Calculated properties

HSE06 gives an O vacancy with added H near the interface of amorphous La2O3 on amorphous SiO2 (0.3 Å into the amorphous SiO2 from interface 1) (remark: one site in one model; a metastable level; includes a wider rearrangement of the stack; its depth differs with its charge; this method missed its lab check) an E(0/-1) − EV, with EV of amorphous La₂O₃ of 3.49 eV. HISS predicts that an O vacancy near the interface of amorphous La2O3 on amorphous HfO2 (5.2 Å into the amorphous HfO2 from interface 2, at a site bonded to 3 Hf) (remark: one site in one model; the glass itself may hold the carrier; the same calculation in HSE06 missed its lab check) has an E(-1/-2) − EV, with EV of amorphous La₂O₃ of 4.88 eV.